| Compound | Case | Method | Remark | Result |
|---|---|---|---|---|
| missing O atom near the interface of amorphous SiO<sub>2</sub> with amorphous InGaZnO<sub>4</sub> | 0.1 Å into the amorphous SiO2 from interface 2, total charge 0, reaction: the O vacancy + H2 → 2 H on its cations | HSE06 | one path at one site in one model; not checked against measurements | E<sub>IS</sub> − E(site⁰) − E(H<sub>2</sub>, gas) 0.50 eV; ΔE<sub>TS</sub> vs. neutral site + H<sub>2</sub>(g) 1.85 eV; FS energy referenced to the separated reactants, neutral site and gas-phase H<sub>2</sub> -0.38 eV |
| an O vacancy near the interface of amorphous Al2O3 on amorphous InGa3Zn2O8 | 1.7 Å into the amorphous InGa3Zn2O8 from interface 2, total charge 0, reaction: the O vacancy + H2 → 2 H on its cations | r2SCAN+rVV10 | one path at one site in one model; not checked against measurements | E<sub>IS</sub> − E(site⁰) − E(H<sub>2</sub>, gas) 0.37 eV; FS energy referenced to the separated reactants, neutral site and gas-phase H<sub>2</sub> 0.26 eV |
| non-defect Hf-O bond near the interface of a-InGaZn<sub>4</sub>O<sub>7</sub> covered by a-HfO<sub>2</sub> | 0.9 Å into the amorphous HfO2 from interface 1, total charge 0, reaction: Hf-O + H2 → Hf-H + H-O | RPBE | one path at one site in one model; an end point may not be fully relaxed; the path dips below its start; not checked against measurements | E<sub>IS</sub> − E(site⁰) − E(H<sub>2</sub>, gas) 2.05 eV |
| O vacancy near the interface in HfO<sub>2</sub>/SiO<sub>2</sub>/Si(110) | 1.9 Å into the amorphous SiO2 from interface 1, the upper (110) face of Si against SiO2, total charge 0, reaction: Si-Si + H2 → Si-H + H-Si | HISS | one path at one site in one model; not checked against measurements | E<sub>IS</sub> − E(site⁰) − E(H<sub>2</sub>, gas) 0.43 eV; ΔE<sub>TS</sub> vs. neutral site + H<sub>2</sub>(g) 2.32 eV; FS energy referenced to the separated reactants, neutral site and gas-phase H<sub>2</sub> -0.11 eV |
| an O vacancy near the interface of amorphous Al2O3 on β-Ga2O3(-201) | 1.1 Å into the amorphous Al2O3 from interface 1, total charge 0, reaction: the O vacancy + H2 → 2 H on its cations | HISS | one path at one site in one model; not checked against measurements | E<sub>IS</sub> − E(site⁰) − E(H<sub>2</sub>, gas) 1.40 eV; ΔE<sub>TS</sub> vs. neutral site + H<sub>2</sub>(g) 1.82 eV; FS energy referenced to the separated reactants, neutral site and gas-phase H<sub>2</sub> -0.99 eV |
| a regular Si-O bond near the interface of SiO2 on Si(001) | 0.7 Å into the amorphous SiO2 from interface 1, total charge 0, reaction: among the atoms of Si-O + H2, a step that breaks H-H and forms Si-H and O-H | r2SCAN+rVV10 | one path at one site in one model; not checked against measurements | E<sub>IS</sub> − E(site⁰) − E(H<sub>2</sub>, gas) 0.17 eV; FS energy referenced to the separated reactants, neutral site and gas-phase H<sub>2</sub> 1.87 eV |
| O vacancy near the interface between amorphous Al<sub>2</sub>O<sub>3</sub> and bixbyite In<sub>2</sub>O<sub>3</sub>(001), Al<sub>2</sub>O<sub>3</sub> on top | 0.1 Å into the bixbyite In2O3 from interface 2, total charge 0, reaction: the O vacancy + H2 → 2 H on its cations | RPBE | one path at one site in one model; may include a change elsewhere in the stack; not checked against measurements | E<sub>IS</sub> − E(site⁰) − E(H<sub>2</sub>, gas) 1.41 eV; FS energy referenced to the separated reactants, neutral site and gas-phase H<sub>2</sub> 0.69 eV |
| missing O atom near the interface of amorphous Al<sub>2</sub>O<sub>3</sub> with amorphous InGaZnO<sub>4</sub> | 6.4 Å into the amorphous InGaZnO4 from interface 1, total charge 0, reaction: the O vacancy + H2 → 2 H on its cations | HSE06 | one path at one site in one model; an end point may not be fully relaxed; not checked against measurements | E<sub>IS</sub> − E(site⁰) − E(H<sub>2</sub>, gas) 0.51 eV; FS energy referenced to the separated reactants, neutral site and gas-phase H<sub>2</sub> 1.05 eV |
| non-defect In-O bond near the interface of a-In<sub>2</sub>O<sub>3</sub> covered by a-HfO<sub>2</sub> | 0.5 Å into the amorphous In2O3 from interface 1, total charge 0, reaction: among the atoms of In-O + H2, a step that breaks In-O, In-O, In-O, In-O, In-O, In-O and H-H and forms In-O, In-O, In-O, In-H, In-H, In-O, In-O, In-O and O-H | r²SCAN | one path at one site in one model; not checked against measurements | E<sub>IS</sub> − E(site⁰) − E(H<sub>2</sub>, gas) 1.11 eV; FS energy referenced to the separated reactants, neutral site and gas-phase H<sub>2</sub> 0.43 eV |
| interface-adjacent O vacancy for o-Hf<sub>0.5</sub>Zr<sub>0.5</sub>O<sub>2</sub>(100) on a-SiO<sub>2</sub> | 1.8 Å into the orthorhombic Hf0.5Zr0.5O2 from interface 1, total charge 0, reaction: the O vacancy + H2 → 2 H on its cations | r2SCAN+rVV10 | one path at one site in one model; not checked against measurements | E<sub>IS</sub> − E(site⁰) − E(H<sub>2</sub>, gas) -0.04 eV; ΔE<sub>TS</sub> vs. neutral site + H<sub>2</sub>(g) 0.35 eV; FS energy referenced to the separated reactants, neutral site and gas-phase H<sub>2</sub> -1.18 eV |
| non-defect Al-O bond near the interface of a-In<sub>3</sub>GaZn<sub>2</sub>O<sub>8</sub> covered by a-Al<sub>2</sub>O<sub>3</sub> | 0.1 Å into the amorphous In3GaZn2O8 from interface 1, total charge 0, reaction: Al-O + H2 → Al-H + H-O | HSE06 | one path at one site in one model; not checked against measurements | E<sub>IS</sub> − E(site⁰) − E(H<sub>2</sub>, gas) 0.76 eV; ΔE<sub>TS</sub> vs. neutral site + H<sub>2</sub>(g) 2.83 eV; FS energy referenced to the separated reactants, neutral site and gas-phase H<sub>2</sub> 1.87 eV |
| V_O near the interfaces of SiO<sub>2</sub> on the two polar faces of 4H-SiC | 3.1 Å into the amorphous SiO2 from interface 1, the Si face, (0001), of 4H-SiC against SiO2, total charge 0, reaction: Si-Si + H2 → Si-H + H-Si | r2SCAN+rVV10 | one path at one site in one model; not checked against measurements | E<sub>IS</sub> − E(site⁰) − E(H<sub>2</sub>, gas) 0.54 eV; ΔE<sub>TS</sub> vs. neutral site + H<sub>2</sub>(g) 2.17 eV; FS energy referenced to the separated reactants, neutral site and gas-phase H<sub>2</sub> -0.30 eV |
| missing O atom near the interface of amorphous ZrO<sub>2</sub> with amorphous Al<sub>2</sub>O<sub>3</sub> | 0.1 Å into the amorphous Al2O3 from interface 1, total charge 0, reaction: the O vacancy + H2 → 2 H on its cations | r²SCAN | one path at one site in one model; the start was held apart, and is no minimum; the H2 is bound to the site; not checked against measurements | E<sub>IS</sub> − E(site⁰) − E(H<sub>2</sub>, gas) 0.71 eV |
| non-defect Zn-O bond near the interface of a-InGaZn<sub>4</sub>O<sub>7</sub> covered by a-Al<sub>2</sub>O<sub>3</sub> | 0.1 Å into the amorphous InGaZn4O7 from interface 2, total charge 0, reaction: Zn-O + H2 → Zn-H + H-O | r²SCAN | one path at one site in one model; not checked against measurements | E<sub>IS</sub> − E(site⁰) − E(H<sub>2</sub>, gas) 0.62 eV; ΔE<sub>TS</sub> vs. neutral site + H<sub>2</sub>(g) 1.52 eV; FS energy referenced to the separated reactants, neutral site and gas-phase H<sub>2</sub> 0.56 eV |
| a regular Zr-O bond near the interface of amorphous ZrO2 on amorphous SiO2 | 2.1 Å into the amorphous ZrO2 from interface 1, total charge 0, reaction: Zr-O + H2 → Zr-H + H-O | r2SCAN+rVV10 | one path at one site in one model; not checked against measurements | E<sub>IS</sub> − E(site⁰) − E(H<sub>2</sub>, gas) -0.12 eV; ΔE<sub>TS</sub> vs. neutral site + H<sub>2</sub>(g) 2.11 eV; FS energy referenced to the separated reactants, neutral site and gas-phase H<sub>2</sub> 1.79 eV |